{"compound": "Al-W compound Al5W", "space_group": "P6322", "system": "Al-rich by 0.2 at.%", "method": "PBEsol + dilute-defect thermodynamics", "remark": "the same calculation in r2SCAN missed its lab check on diffusion in compounds", "total effective activation energy (vacancy formation plus migration) for diffusion perpendicular to the c axis by Al vacancies at 300 °C [eV]": 2.24, "E_a = E_f + E_m for diffusion in the ab plane mediated by Al antisite-vacancy pairs at 300 °C, effective value [eV]": 4.95, "E_a,eff(Al_i, basal, 300 °C), formation + migration [eV]": 4.47}
{"compound": "β-Si3N4(0001) with 6.0 NH2 and 6.0 NH per nm²", "system": "etch step (*N)2SiF2 + HF(g) + MeOH(g) → (*N)SiF3 + *NH + CH3OH(g) (HF breaking the Si-N back bond, with MeOH as the proton's relay; once the site has reacted with 1 HF; the site also has a dative bond to *NH2), 1.50 nm² cell", "method": "r²SCAN+rVV10", "remark": "not checked against measurements; other bonds change too", "reaction energy ΔE at the most favourable site found (isolated reactants to isolated products) [eV]": -1.47}